Computed values

r2SCAN predicts that Ti dissolved in tetragonal Al₃Ru₂ (space group No. 139) (rich limits set by the pure elements or spontaneous vacancies, ignoring other compounds) (remark: this method missed its lab check; this route is in doubt) has an equilibrium activation energy Q for diffusion via Ru vacancies in the Ru-rich limit, measured from its lowest-energy site of 8.50 eV, an activation energy for Al-vacancy-mediated diffusion at equilibrium under Ru-rich conditions, referenced to the most stable site of 3.06 eV, an activation energy for Ru-vacancy-mediated diffusion at equilibrium under Al-rich conditions, referenced to the most stable site of 3.83 eV and an equilibrium activation energy Q for diffusion via Al vacancies in the Al-rich limit, measured from its lowest-energy site of 4.78 eV.